With r2SCAN, we obtain for Pb on the Si site in zinc-blende Ge0.5Si0.5 (ordered host, defect in charge state 0) a distance of the lead atom from its nominal lattice position of 0.01 angstrom.
Calculations on Pb on the Si site in 4H-SiC (polytype 4H, site Si_h, charge state 0) with r2SCAN yield a distance of the lead atom from its nominal lattice position of 0.01 angstrom.
With r2SCAN, we obtain for Pb on Al's site in α-Al2O3 (R-3c) (charge +1) a distance of the lead atom from its nominal lattice position of 0.17 angstrom.
Calculations on Pb on the Mg site in rock-salt MgO (zero net charge) with r2SCAN yield a distance of the lead atom from its nominal lattice position of 0.00 angstrom.